Calculated properties

| Compound | Space group | Functional | ΔHf [eV per atom] |
|---|---|---|---|
| HfGeTe | P4/nmm | r²SCAN+rVV10 | -0.77 |
| BaRhF6 | Fm-3m | DFT (r2SCAN) | -2.66 |
| La6Al2SiS14 | P3, trigonal | DFT (r2SCAN) | -2.07 |
| Pt2GaCrO8 | Cmmm, orthorhombic | DFT (r2SCAN) | -1.28 |
| HoSeF | Pnma, orthorhombic | DFT (r2SCAN) | -3.24 |
| Ca4(CN2)N2 | Pnma, orthorhombic | DFT (r2SCAN) | -1.01 |
| Sr4TaVO8 | Cmmm | r²SCAN+U | -3.20 |
| LiGdO2 | Pnma | DFT (r2SCAN) | -3.07 |